DFT results

formula  space group  system  method  result
MgGeP2  I-42d  -  r2SCANh  mean atomic volume 21.9 Å³/atom
TcMnO$_{3}$  R3c  transition: Néel  PBE force theorem  force-theorem Weiss temperature -724 K; magnon bandwidth W (force theorem) 253 meV; force-theorem magnon velocity 21.5 km s⁻¹